According to HSE06 ΔSCF on r2SCAN+rVV10 geometries, an N atom (in a molecule with no bond to the surface; bonded to 3 C and Al) of intact adsorbed AlH3(NMe3) on α-cristobalite SiO2(101) surface with 4.9 single silanol groups per nm² (coverage = 0.61/nm2) (remark: its lab check passed, but had no case like this) has a N 1s binding energy (referenced to the vacuum level of the adsorbate-free surface, calibrated to one measured line) of 406.81 eV.

At the RPBE//r2SCAN+rVV10 level, the etch step *Al + *OH + HCl(g) → *Al-Cl + H2O(g) (HCl turning OH into H2O) on Al2O3(0001) (α phase) with a hydroxylated surface of 5.1 terminal and 5.1 bridging OH per square nanometre (A_cell = 1.37 nm²) (remark: not checked against measurements) shows a ΣE(isolated products) − ΣE(isolated reactants) of -0.28 eV, an adsorbed product complex energy with respect to the isolated reactants of -0.42 eV and a desorption energy E_des of the volatile product of 0.13 eV.

According to PBEsol on HSE06 geometries, the Ir_Ga defect in beta-gallia (space group C2/m) (charge +1, spin 1/2, on the Ga site with 6 O at a mean 2.00 Å, about Cs symmetry, nucleus: O with 2 Ga at 1.86 to 1.98 Å and 1 Ir at 1.99 Å, 1.99 Å from the atom with the most spin, mean of 2 alike) has an a_iso(¹⁷O) of -4.99 MHz, a ¹⁷O dipolar hyperfine coupling T (A∥ = a_iso + 2T) of -8.98 MHz, an eQV_zz/h at the ¹⁷O nucleus of 5.67 MHz and a spin-up minus spin-down electron count in the atom's Voronoi cell of 0.056 electrons.

At the RPBE//rev-vdW-DF2 level, the reaction Al(dmap)I* → Al(dmap)* + I* on Al/Cu-terminated η2-CuAl(001) (axes b < c < a) (dmap: 1-dimethylamino-2-propoxide) (remark: this method puts whole depositions too far uphill) shows a ΔE_rxn (species adsorbed separately) of -0.05 eV.

According to HSE06//r2SCAN+rVV10, tetragonal SrTiO3(001) with a SrO top layer, originally bare, after O-to-Br substitution of 2.5 O per nm² at 2 Br per replaced O (1.21 nm² slab cell) (remark: a rebuilt layer, which a real surface needn't reach) has a vacuum level shift relative to the unmodified surface, referenced to the electrostatic potential deep in the slab of 3.35 eV.

According to hybrid DFT (HSE06), the In_Hf–Lu_Hf complex in baddeleyite-type hafnium dioxide (charge -1, spin 1/2, about C1 symmetry, nucleus: Lu with 7 O at 2.15 to 2.30 Å, part of the defect, 2.23 Å from the atom with the most spin) (remark: this charge is never the stable one; the isotropic part lacks core polarization) has a smallest in absolute value of the three ¹⁷⁵Lu principal hyperfine couplings of -31.0 MHz, a principal ¹⁷⁵Lu hyperfine value (middle in size) of -33.9 MHz and a principal ¹⁷⁵Lu hyperfine value (largest in size) of -36.1 MHz.

According to r2SCAN-D4//ωB97X-D3(BJ), the gas-phase formation of SnBrCl3 and BBr2Cl from SnCl4 and BBr3 via ligand exchange (remark: not checked against measurements; part of the path wasn't followed, so the barrier may be higher) has a Δ‡H at 298 K referenced to the separated reactants (singlet reaction path) of 44.5 kJ/mol.

According to r2SCAN+rVV10 with HSE06 band edges, Sr on Sb's site in stibnite Sb2S3 (space group Pnma) (on the 4c site with 6 S neighbours at a mean 2.84 Å) (remark: this method missed its lab check) has a charge-state transition level (+1/−1) referenced to the VBM of 0.45 eV and a charge-state transition level (+1/−1) under the CBM of 1.37 eV.

According to DFT (r2SCAN), an As dangling bond (backed by two Ga and one As) near the interface of Al2O3 on As-terminated GaAs(001) (1.6 Å into the GaAs from interface 2, the lower As-terminated (001) face of GaAs against Al2O3, total charge 0, reaction: As-H + H2O → As-OH + H2) (remark: one path at one site in one model; an end point may not be fully relaxed; the path dips below its start; not checked against measurements) has an energy change of the reaction (products minus reactants) of 0.46 eV.

According to r2SCAN with HSE06 band edges, the Er_Y defect in trigonal yttrium oxide fluoride (remark: a charge may not be stable; the carriers may be the host's own; a further charge may be stable) has a lowest stable charge state of -2 e.

According to r2SCAN + harmonic transition-state theory, an O vacancy near the interface of SiO2 on Si0.5Ge0.5(001) strained to Si (0.9 Å into the Si0.5Ge0.5 from interface 1, total charge 0, reaction: Si-Si + H2O → Si-OH + H-Si) (remark: one path at one site in one model; the bonds that change differ from those named; only H's modes are counted, with one too many at the saddle; no tunnelling; not checked against measurements) has a kinetic isotope effect on the reverse rate constant, k_H/k_D, at 125 °C of 0.7 and a kinetic isotope effect on the reverse rate constant, k_H/k_D, at 400 °C of 0.8.

At the PBEsol ΔSCF on HSE06 geometries level, an O atom (bonded to 1 H at 0.97 Å and 1 Si at 1.58 Å with an angle of 128°; bonded to the added H; 4.2 Å into the amorphous SiO2 from the interface) at an O vacancy with added H (charge +3; 4.6 Å into the amorphous SiO2 from the interface) in a stack of amorphous SiO2 on amorphous InGaZnO4 (model 2) (remark: atoms' shifts narrowly missed their lab check; one small model of the interface; includes a wider rearrangement of the stack; atoms move off their sites; the passivant doesn't stay bonded at the defect) shows a ΔE_B(O 1s) relative to the same atom in the defect-free system of 1.65 eV, an initial-state O 1s binding energy shift relative to the same atom in the defect-free structure of 1.41 eV and a screening part of the defect-induced O 1s core-level shift (same atom, with vs. without the defect) of 0.24 eV.